{"compound": "an O vacancy with added F near the interface of amorphous ZrO2 on amorphous Al2O3", "system": "0.9 Å into the amorphous Al2O3 from interface 1", "method": "HSE", "remark": "one site in one model; shallow levels aren't counted", "stable charge state at the VBM of amorphous ZrO2 [e]": 1, "charge state of lowest formation energy at the conduction band minimum of amorphous ZrO2 [e]": 0.00}